free-standing ZrO2 slab (parent phase: tetragonal P42/nmc, orientation: (101), cation layers: 6), indexed on a 3.6 × 3.6 × 5.2 Å cell, bare, doped with 1 Al for Zr and 1 interstitial H per 45 Å² cell, dopants in the middle layers by r2SCAN on r2SCAN+rVV10 geometries (remark: not checked against measurements; the doped film is only metastable) => solution energy (taking up corundum and H2O and giving off monoclinic ZrO2) 1.262 eV per Al, magnitude of the change on doping in the vacuum-level step 0.11 eV
substitutional CH3 on the Se site in a freestanding 2H-WSe2 monolayer by HSE (remark: the same atoms are lower as another defect; not checked against measurements) => formation energy when neutral (from graphite, H2 gas and solid Se) 3.16 eV
Cu2O(100) surface bearing 5.6 bridging OH groups per nm², representing the native oxide of copper, reaction Si(nPr)(OMe)3 → Si(nPr)(OMe)2* + OMe* (Si(nPr)(OMe)3 = trimethoxy(propyl)silane), 1.43 nm² of surface per supercell by optB88-vdW//r2SCAN+rVV10 (remark: not checked against measurements; a product has no bond to the surface, and might desorb) => reaction energy (from the separated reactants to the adsorbed products, with the surface annealed) -1.29 eV
gas-phase electron-impact dissociative ionization Bi(NH2) + e⁻ → NH2⁺ + Bi + 2e⁻ by PBE0-D3(BJ)//ωB97X-D3(BJ) (remark: not checked against measurements) => thermochemical threshold energy at 0 K 13.13 eV
the gas-phase reaction Cu(hfac)(CNMe) → Cu(hfac) + CNMe, CNMe: methyl isocyanide, hfac: hexafluoroacetylacetonato by a collision-limit estimate on PBE0-D3(BJ) (remark: not checked against measurements) => log10 of an upper bound on the high-pressure rate constant in s⁻¹ (200 °C) -4.7, log10 of an upper bound on the high-pressure rate constant in s⁻¹ (300 °C) -0.9, log10 of an upper bound on the high-pressure rate constant in s⁻¹ (400 °C) 1.7
diamond cubic Si, Mo interstitial defect, electrically neutral by r2SCAN + T-matrix and Boltzmann transport (remark: this method missed its lab check; rough, as it's largely extrapolated to long waves) => lattice thermal conductivity at 300 K (1e21 defects/cm³) 23.2 W/(m K)
Zr-substituted rutile TiO2 (1 Zr_Ti per 8-f.u. cell), (110)-oriented film, pseudomorphic on RuO2, P1 symmetry, axes of the ideal rutile cell with a ≤ b by GGA-PBEsol (remark: the same calculation in r2SCAN+rVV10 missed its lab check; functionals give different space groups; for one orientation of the dopants; the cell is polar, so this may be a frozen ferroelectric's response; r2SCAN+rVV10 missed a lab check of how strain shifts anatase's soft mode; undoped rutile TiO2 comes out much too soft) => soft-mode frequency along a 79 cm-1, soft-mode frequency along b 25 cm-1, soft-mode frequency along c 25 cm-1, soft-mode share of the ionic permittivity along a 0.12, soft-mode share of the ionic permittivity along b 0.46, soft-mode share of the ionic permittivity along c 0.54
wurtzite AlN with Sc on 27.1% of the cation sites, stress-free, one quasi-random Al35Sc13N48 cell, uniform polarization reversal through the layered hexagonal structure by LDA => spontaneous polarization (half the charge switched along c) 115.6 μC/cm²
H at an interstitial site in amorphous In-Zn oxide (In:Zn = 5:1 at. ratio), charge -1, H coordinated by 2 In (1.87 Å, 2.00 Å), nearest-neighbour O of H at 2.69 Å by r²SCAN (remark: a learned potential made the glass; this method's wavenumbers just missed their lab check) => highest harmonic wavenumber of H 1360 cm-1, Bader charge of H -0.45 e
monoclinic Ga2O3, vacancy–Al defect pair (V_Ga–Al_Ga), charge -1, spin 1, on the Ga site with 4 O at a mean 1.84 Å and the Ga site with 4 O at a mean 1.84 Å, about C2h symmetry, nucleus: Al with 6 O at 1.91 to 1.98 Å, part of the defect, 3.73 Å from the atom with the most spin by HSE => quadrupole coupling eQVzz/h of ²⁷Al 5.96 MHz, field-gradient asymmetry η 0.49, net spin on the atom (in its Voronoi cell) 0.000 electrons
hexagonal La2O3 (space group P-3m1), Zn on La's site, net spin 3 μB at charge +2 and 2 μB at charge +1 by DD-r2SCAN (remark: the same atoms are lower as another defect; the spin is unsure; the host also self-traps holes; from an extrapolated curve; such barriers missed their lab check, and real ones can be far lower) => classical capture barrier from the configuration-coordinate curves (hole capture at charge +1) 0.00 eV, Marcus capture barrier (hole capture at charge +1) 0.00 eV
CoI2 on Al/Co-terminated CoAl(110) by detailed balance with unit sticking on optB88-vdW//rev-vdW-DF2 (remark: the same calculation in rev-vdW-DF2 missed its lab check on binding energies) => log10 of the desorption rate constant in s⁻¹ (200 °C) -22.6, log10 of the desorption rate constant in s⁻¹ (300 °C) -15.6, log10 of the desorption rate constant in s⁻¹ (400 °C) -10.7